Calculated properties

Crystal, Case, Method, Remark, Ionization potential (IP) [eV]
WSSe, "2D sheet, uniaxially strained in-plane by +3%, normal to a shortest lattice vector, remaining dimensions unchanged", RPBE, -, 5.27
SnSSe, "2D sheet, +2% in-plane biaxial strain", HSE06 hybrid DFT, doubtful, 7.07
GeSb2Se4, "2D sheet, -1% in-plane uniaxial strain perpendicular to the shortest lattice vector", HSEsol, doubtful, 5.05
ordered SnS0.5Se0.5, "2D sheet, uniaxial ε = -1.2% along the shortest lattice translation", SCAN, doubtful, 4.48
PbBi2Te4, sheet, DFT (PBEsol), -, 5.48
MoS2, "2D sheet, +2.4% in-plane biaxial strain", r2SCAN meta-GGA, -, 5.95
Ti2S3Se, "sheet, on the lattice of Hf2S3Se", HSE06 hybrid DFT, "doubtful: the cells may differ in a second way, such as a distortion that only some of them made, so their differences needn't come from the stated change", 6.65
GeC, "2D sheet, +1.6% uniaxial strain along the shortest lattice vector, other dimensions fixed", MS2, -, 4.94
ordered WSe1.5S0.5, 2D sheet, DFT (PBE), doubtful, 5.07
CuGaBr4, "sheet, +1% biaxial strain in its plane", DFT (PBEsol), -, 5.11
BiSbSeTe2, "2D sheet, +2% in-plane biaxial strain", HSEsol, doubtful, 5.86
GaTe, 2D sheet, PBE+D3, -, 4.76
WMoTe4, "sheet, -0.8% biaxial strain in its plane", DFT (PBE), -, 4.71
AlBP2, sheet, DFT (PBEsol), -, 5.31
Sb2Se2Te, 2D sheet, HSEsol, -, 5.80
WMoS4, sheet, HSE06 hybrid DFT, -, 6.25
ordered GaTe0.5Se0.5, 2D sheet, DFT-LDA, doubtful, 5.36
Ge2Bi2S5, 2D sheet, TPSS, -, 5.93
Sn2PtSSe5, "2D sheet, +1.5% in-plane biaxial strain", DFT (PBE), doubtful, 5.76
ordered W0.5Mo0.5O3, "2D sheet, -0.75% in-plane biaxial strain", HSE03, doubtful, 9.13
BP, sheet, r2SCAN meta-GGA, -, 5.28
ordered W0.5Mo0.5Se2, "2D sheet, lattice parameters set to WMoS4 values", DFT (PBE), -, 5.05
SnS2, 2D sheet, rSCAN, -, 7.18
CdGeCl6, sheet, PBE+SOC, -, 7.46